We ran r2SCAN+U on KCu5V3O13 (P-1) and found that its density is 4.50 g/cm^3 and its E_compound − E_competing phases is 3 meV/atom.
We ran r2SCAN on Ra3Y4O9 (R32) and found that its density is 6.98 g/cm^3, its E_compound − E_competing phases is -19 meV/atom and its atomization energy per atom is 6.30 eV per atom.
We ran r2SCAN on Ca3(BO3)2 (R-3c) and found that its density is 3.12 g/cm^3, its E_compound − E_competing phases is -52 meV/atom and its atomization energy per atom is 6.39 eV per atom. When it is measured, the density is 3.1 g/cm³.
When ZnAl3 (Pm-3m) is calculated with r2SCAN, the density is 3.87 g/cm^3, the E_compound − E_competing phases is 41 meV/atom, the atomization energy per atom is 3.02 eV per atom and the DOS(EF) is 0.35 per eV per atom.
We ran r2SCAN+rVV10 on defect chalcopyrite CdIn2Te4 (I-4) and found that its density is 5.73 g/cm^3, its E_compound − E_competing phases is -18 meV/atom and its atomization energy per atom is 2.85 eV per atom. When CdIn2Te4 (I-4) is measured, the density is 5.9 g/cm³ (defect chalcopyrite).
We ran r2SCAN on Sc2VIr5B2 (P4/mbm) and found that its density is 13.87 g/cm^3, its E_compound − E_competing phases is 19 meV/atom, its atomization energy per atom is 6.93 eV per atom and its DOS(EF) is 0.24 per eV per atom.
When La2Sc2O (P4/mmm) is calculated with r2SCAN, the density is 5.26 g/cm^3, the E_compound − E_competing phases is 8 meV/atom and the DOS(EF) is 0.64 per eV per atom.
When ErZnAsO (P4/nmm) is calculated with r2SCAN, the density is 8.01 g/cm^3 and the E_compound − E_competing phases is -15 meV/atom.
We ran r2SCAN on Fe4Zn5 (I4/mmm) and found that its density is 7.92 g/cm^3, its E_compound − E_competing phases is 13 meV/atom, its atomization energy per atom is 2.90 eV per atom and its DOS(EF) is 0.40 per eV per atom.
We ran r2SCAN on NiCu2Zn (P4/mmm) and found that its density is 9.06 g/cm^3, its E_compound − E_competing phases is 6 meV/atom, its atomization energy per atom is 3.60 eV per atom and its DOS(EF) is 0.25 per eV per atom.
We ran PBEsol on Zr2NiAl3 (R-3m) and found that its density is 5.48 g/cm^3, its E_compound − E_competing phases is 18 meV/atom and its DOS(EF) is 1.02 per eV per atom.
We ran r2SCAN+rVV10 on Ni3TeSe (P2_1/m) and found that its density is 8.11 g/cm^3, its E_compound − E_competing phases is 56 meV/atom, its atomization energy per atom is 4.16 eV per atom and its DOS(EF) is 0.60 per eV per atom.
We ran r2SCAN+rVV10 on In2BiAs (I-42d) and found that its density is 6.54 g/cm^3, its E_compound − E_competing phases is 20 meV/atom, its atomization energy per atom is 2.91 eV per atom and its DOS(EF) is 0.00 per eV per atom.
We ran r2SCAN on ordered YMg0.5Zn1.5 (P-3m1) and found that its density is 5.30 g/cm^3, its E_compound − E_competing phases is 31 meV/atom, its atomization energy per atom is 2.75 eV per atom and its DOS(EF) is 0.63 per eV per atom.
When Pb2In3Br7 (Cmc2_1) is calculated with r2SCAN, the density is 4.96 g/cm^3, the E_compound − E_competing phases is 31 meV/atom and the atomization energy per atom is 2.74 eV per atom.
When YMg12 (I4/mmm) is calculated with r2SCAN, the density is 2.06 g/cm^3, the E_compound − E_competing phases is 7 meV/atom, the atomization energy per atom is 1.92 eV per atom and the DOS(EF) is 0.38 per eV per atom.
We ran r2SCAN on BaAu2S2 (I4_1/amd) and found that its density is 7.30 g/cm^3, its E_compound − E_competing phases is -59 meV/atom and its atomization energy per atom is 4.06 eV per atom.
When CaAu4Al2 (I4/mmm) is calculated with r2SCAN, the density is 11.47 g/cm^3, the E_compound − E_competing phases is 29 meV/atom, the atomization energy per atom is 3.87 eV per atom and the DOS(EF) is 0.28 per eV per atom.
When CdI2-type TiTe2 is calculated with vdW-DF-cx, the density is 6.52 g/cm^3, the E_compound − E_competing phases is -26 meV/atom and the DOS(EF) is 0.50 per eV per atom. As measured, it has a density of 6.34 g/cm³ (hexagonal).
When DyAuIn (P-62m) is calculated with PBEsol, the density is 11.93 g/cm^3, the E_compound − E_competing phases is -62 meV/atom and the DOS(EF) is 0.36 per eV per atom.
We ran r2SCAN+rVV10 on Ba8HfTi7O24 (I4mm) and found that its density is 6.39 g/cm^3, its E_compound − E_competing phases is 5 meV/atom and its atomization energy per atom is 6.70 eV per atom.
We ran r2SCAN+rVV10 on CuGaSnS4 (I-4) and found that its density is 4.19 g/cm^3, its E_compound − E_competing phases is 39 meV/atom and its atomization energy per atom is 3.87 eV per atom.
We ran r2SCAN on Y2IrSn2 (C2/m) and found that its density is 8.36 g/cm^3, its E_compound − E_competing phases is -7 meV/atom, its atomization energy per atom is 5.25 eV per atom and its DOS(EF) is 0.44 per eV per atom.
When Sb2TeS2 (R3m) is calculated with vdW-DF-cx, the density is 5.52 g/cm^3 and the E_compound − E_competing phases is 22 meV/atom.